With r2SCAN meta-GGA, we obtain for rhombohedral MgPt$_{4}$CuGa$_{2}$ (R-3m, rhombohedral) a reflectance (450 nm) of 44 %, a reflectance (550 nm) of 48 %, a reflectance (633 nm) of 52 % and a reflectance (650 nm) of 56 %.